First-principles data

When the point defect Cd_Ga (site 1 of 3) in Ga₃AlP₂Sb₂ [R3m, No. 160] (substitution level 1/12) is calculated with r²SCAN+SOC (remark: doubtful: it includes the strain energy of another functional's geometry), the ΔE_sub is 0.34 eV.
We ran DFT (LDA) on the neutral point defect Se_Pt in TaPtSe₂Te₂ [P3̄m1, No. 164] (24-atom supercell, elemental reference states) (remark: doubtful: it includes the strain energy of another functional's geometry) and found that its formation energy is 1.46 eV.
When the (110) surface of TiPdNiAl [F-43m] (10.6 Å film) is calculated with DFT-r2SCAN, the mean nearest-neighbour distance is 2.535 Å, the slab thickness d between the centres of the outermost atoms is 8.596 Å and the minimum interatomic distance is 2.421 Å.
We ran rVV10 on the point defect P_Te (3-fold site) in Sn₂Te₃ [R3̄m, No. 166] (substitution level 1/21) (remark: doubtful) and found that its DOS near EF (about ±0.4 eV) is 0.552 states/eV per atom.